Simulation summary

Within r2SCAN, MoNaClF3 (Cc, #9) is found to have a density of 3.84 g cm⁻³, a formation energy with respect to competing phases of 135 meV per atom and an E_coh of 4.11 eV/atom.
Within PBE, K2SiP2 (Ibam) is found to have a volume of 28 Å³ per atom.